* otherwise adsorbate-free Si(001) 2×1 surface with one C atom in the subsurface directly under the adsorption site, reaction SiH3* → SiH2* + H* (decomposition of an adsorbed fragment; the group's H moves to a surface Si atom that is three or more bonds from its site, and its Si atom bonds to a surface Si atom that is two bonds from its site) at the two atoms of one dimer (Si-SiH3 and Si-H), surface supercell of 2.36 nm²: HSE06-D3(BJ)//r2SCAN+rVV10 (remark: not checked against measurements) best-site reaction energy to the product, among the sites sampled -1.45 eV
* wurtzite GaN with Sc on 25% of the cation sites, (0001) film at -2% biaxial strain, one quasi-random Ga36Sc12N48 cell, uniform polarization reversal through the layered hexagonal structure: DFT-PBEsol switched charge density along c divided by two (P_s) 130.9 μC cm⁻²
* trinickel aluminide [Pm-3m, #221], neutral aluminum vacancy defect, referenced to elemental Al: PBEsol on rescaled r2SCAN geometries (remark: not checked against measurements; run without spin, though r2SCAN would give the crystal moments) formation enthalpy 4.01 eV
* MFM capacitor at V = 0 (film: Pca21 Hf0.5Zr0.5O2 (001), both electrodes: W (110)), 8 cation planes thick, ordered alloy, bcc W strained to fit the film, abrupt single-domain model, polarization counted from cubic fluorite, with 1/2 N added for each outermost cation at its top interface, polarized away from the top interface, at the interface that the polarization points toward: r2SCAN+rVV10 (remark: not checked against measurements) areal density of Hf(film)–W(electrode) contacts 15.1 per nm², shortest contact distance between film Hf and electrode W atoms 2.84 Å, average Hf(film)–W(electrode) bond length 3.30 Å
* aqueous oxidation of the Si-Ge bond of SiH2(GeH3)-GeH3 (a cluster model of SiGe) by peracetic acid with HF, 3 additional explicit water molecules, 1 M preassociated etchant, single-step oxidation: PBE0-D3(BJ)/SMD//B3LYP-D4 (remark: this method missed its lab check) relative Gibbs energy of the pre-reactive complex (25 °C, separated reactants as zero) 19.4 kJ mol⁻¹, Gibbs energy of the transition state relative to the separated reactants (Si-O forms, Ge-O forms, Si-Ge breaks, O-O breaks and 2 H transfers, 25 °C) 106.4 kJ/mol, G_rel of the product complex (25 °C, reference: infinitely separated reactants) -388.8 kJ mol⁻¹
* amorphous InGaZnO4 (cooled at 270 K/ps), random O atom, defect-free: r2SCAN with half a core hole (remark: such values missed their lab check; a learned potential made the glass) mean O K-edge absorption onset over 32 sites (cross-section threshold 0.25 Mb, 1 eV broadening, calibrated to the measured ZnO peak) 531.85 eV, O K-edge XAS leading-edge position at a cross section of 0.25 Mb, minimum over 32 absorbing sites, with 1 eV broadening and energies calibrated to the measured ZnO peak 530.56 eV, highest O K-edge XAS onset energy among 32 sites (at a cross section of 0.25 Mb, broadened by 1 eV, aligned to the experimental ZnO peak) 532.93 eV, standard deviation (1σ) of the O K-edge absorption onset over 32 sites 0.54 eV, average O K-edge XAS onset for the 5 atoms with 2 In and 1 Ga nearest neighbors (σ_abs = 0.25 Mb, 1 eV broadening, calibrated against the measured peak of ZnO) 531.57 eV, average O K-edge XAS onset for the 3 atoms with 1 In and 2 Ga nearest neighbors (σ_abs = 0.25 Mb, 1 eV broadening, calibrated against the measured peak of ZnO) 532.38 eV
* the reaction TiCpCl3(g) + 3 Al(CH3)3(g) → TiAl(s) + AlCp(g) + AlCl3(g) + 9/4 C2H4(g) + 9/2 CH4(g): RPBE//rev-vdW-DF2 (remark: this method missed its lab check, putting depositions too far uphill) reaction energy (electronic) 0.58 eV, reaction Gibbs energy at 200 °C with all gaseous species at partial pressures of 1 bar -1.60 eV, reaction Gibbs energy at 300 °C with all gaseous species at partial pressures of 1 bar -2.04 eV, reaction Gibbs energy at 400 °C with all gaseous species at partial pressures of 1 bar -2.46 eV
* single gas-phase pair of neutral S and In atoms, in the lowest electronic state located: scalar-relativistic r2SCAN ε_HOMO(R = 0.7 Å) -3.41 eV, ε_HOMO(R = 0.8 Å) -3.33 eV, ε_HOMO(R = 0.9 Å) -3.57 eV, ε_HOMO(R = 1 Å) -3.77 eV, ε_HOMO(R = 1.1 Å) -3.94 eV, ε_HOMO(R = 1.2 Å) -4.15 eV
* *AlFI2 → *AlI2 + *F on Al3Ta(110) (Al-terminated): harmonic transition-state theory on RPBE//rev-vdW-DF2 log10(k_f/s⁻¹) at 200 °C 6.1, log10(k_f/s⁻¹) at 300 °C 7.3, log10(k_f/s⁻¹) at 400 °C 8.2, common logarithm of the rate constant of the back reaction in s⁻¹ per site, at 300 °C and unit coverages 11.9, base-10 logarithm of the reactive sticking coefficient at 300 °C 0.0
* cubic zinc-blende (F-43m) Al0.83Sc0.17N with 6.25% O on the anion sublattice and compensating cation vacancies on 2.08% of cation sites, fully relaxed Al39Sc8N45O3 supercell, one special quasi-random structure: HSE06 on r2SCAN+rVV10 geometries (remark: this method missed its lab check) calculated band gap (counting any defect levels) 3.40 eV
* reaction Al(dmap)I2* → Al(dmap)I* + I* on Al/Ni-terminated NiAl(110), dmap: 1-dimethylamino-2-propoxide: optB88-vdW//rev-vdW-DF2 (remark: the same calculation in rev-vdW-DF2 missed its lab check; the barrier may be far too high, as the path may not begin at the reactant's lowest pose; the path may not begin at the reactant's pose; no saddle was found on the path) E_a,app along the proposed path (gas-phase reactant as reference) -1.20 eV
* amorphous In-Ga-Zn oxide (In:Ga:Zn = 2:1:2), O atom (bonded to 3 In and 1 Ga; 2.86 Å from the defect) at interstitial H (charge +1; as a hydroxyl; nearest metals Ga at 2.3 Å, Ga at 2.3 Å, Zn at 2.7 Å, In at 2.8 Å and Zn at 3.0 Å): DFT (r2SCAN) (remark: such values missed their lab check; a learned potential made the glass) NQCC C_Q for ¹⁷O -2.38 MHz, η_Q 0.77
* Rh(111) with a terrace F coverage of 9.1 nm⁻², etch step *RhF2 + *F → RhF3(g) (the Rh is an adatom, and takes F from the terrace), cell area 0.99 nm²: r2SCAN+rVV10 (remark: its electronic state is in doubt; r2SCAN+rVV10's magnetism here may be an artefact; the open-shell product is less sure) zero-point vibrational energy correction to the reaction energy, final state the separated products -0.02 eV
* O vacancy near the HfO2/SiO2/Si0.75Ge0.25(001) interface (Si0.75Ge0.25 strained to Si), 0.3 Å into the Si0.75Ge0.25 from interface 1, the upper (001) face of Si0.75Ge0.25 against SiO2, total charge 0, reaction: Si-Si + HF → Si-F + H-Si: HSE06 + transition-state theory with a kT/h prefactor (remark: one path at one site in one model; not checked against measurements) log₁₀ of the forward reaction rate (s⁻¹) including zero-point energy at 125 °C -1.7, log₁₀ of the forward reaction rate (s⁻¹) including zero-point energy at 400 °C 4.5, base-10 logarithm of the reverse rate constant (s⁻¹) including zero-point energy at 125 °C -8.4, base-10 logarithm of the reverse rate constant (s⁻¹) including zero-point energy at 400 °C 0.5
* gaseous TiCl3(NEtMe)⁻, doublet, anion of: trichloro(ethylmethylamido)titanium: ωB97X-D3(BJ) r(Ti-Cl) (center to ligand) 2.320 Å, r(Ti-N) 1.897 Å, minimum bond angle θ(Cl–Ti–Cl) 109 degrees, largest Cl–Ti–Cl bond angle 115 degrees, smallest ∠(Cl–Ti–N) 105 degrees, largest Cl–Ti–N bond angle 111 degrees
* isolated Co adatom on Al(111) at an A step (square microfacet): RPBE (remark: the adatom is metastable, as it's lower once it enters or rearranges the surface) energy at the lower step edge relative to the terrace -1.291 eV
* the second transition state in the aqueous oxidation of the Si-Si bond of Si(SiH3)(NH2)(OH)-SiH3 (a cluster model of silicon with nitrogen) by H2O2, 3 further explicit waters, etchant at 1 mol/L, multistep oxidation; at this point: Si-O forms, Si-Si breaks, O-O breaks and H transfer: B3LYP-D4/C-PCM r(Si–Si_leaving) 2.490 Å, magnitude of the imaginary vibrational frequency 508 1/cm
* gas-phase DEA channel GaCl2(PH3) + e⁻ → GaCl2⁻ + PH3: r2SCAN-D4//ωB97X-D3(BJ) (remark: not checked against measurements) E_th (thermochemical, 0 K) -2.43 eV
* single Nb adatom on a free-standing pristine 1T-SnS2 monolayer, transition state for permeation through the layer: r2SCAN+rVV10 (remark: the spin state depends on the k-mesh) Hirshfeld atomic spin moment, Nb 0.07 μB, total magnetic moment 1 μB
* (110) face of silicon with one hydrogen atom bonded to each outermost atom, recoil ejection of H from the surface, outward normal impulse on an outermost hydrogen atom bound to 1 surface silicon atom, recoil energy 3.803 eV, one trajectory in a 1.25 nm² simulation cell at 0 K: r2SCAN molecular dynamics H restoring force (t = 2.09 fs) 2.70 eV/Å, H restoring force (t = 4.69 fs) 2.43 eV/Å, H restoring force (t = 8.37 fs) 0.98 eV/Å, H restoring force (t = 13.33 fs) 0.45 eV/Å
* hexagonal lanthanum oxide, complex of an oxygen vacancy defect and a germanium-on-lanthanum substitution, lowest formation energy configuration for each q: DFT (r2SCAN) (remark: not checked against measurements) (-/+) charge transition level above the VBM 3.35 eV, shift per unit pressure of the (+1/-1) defect level measured from the valence band edge, E_T − E_V 15 meV/GPa, shift per unit pressure of the (+1/-1) trap depth measured from the conduction band edge, E_C − E_T -13 meV/GPa
* vacancy of As in free-standing monolayer arsenene (buckled honeycomb): r2SCAN+rVV10 + SOC (remark: depends on the cell's size; such values missed their lab check) (0/+) charge transition level above the VBM -0.03 eV, (0/+) charge transition level below the CBM 1.83 eV, (+1/0) charge transition level relative to the vacuum level -5.58 eV
* reaction Mo((CH3)3CN)2(N(CH3)2)2(g) + Zn(C2H5)2(g) → Mo(s) + Zn(g) + 2 CH3C(CH2)CH3(g) + 2 C2H4(g) + 4 HCN(g) + 6 H2(g): r2SCAN+rVV10//rev-vdW-DF2 (remark: this method missed its lab check, putting depositions too far uphill) reaction energy (electronic) 12.43 eV, reaction Gibbs energy at 200 °C with all gaseous species at partial pressures of 1 bar 2.05 eV, reaction Gibbs energy at 300 °C with all gaseous species at partial pressures of 1 bar 0.24 eV, reaction Gibbs energy at 400 °C with all gaseous species at partial pressures of 1 bar -1.56 eV
* single Sb atom on free-standing pristine h-BN monolayer: r2SCAN+rVV10 (remark: this method missed its lab check) binding energy at the most stable site, relative to the free atom (positive = bound) 0.16 eV, transition-state energy relative to the isolated atom, for passage through the sheet 9.79 eV, most favorable site energy measured from bulk antimony 2.63 eV, saddle-point energy for Sb permeation through the sheet, relative to bulk Sb 12.58 eV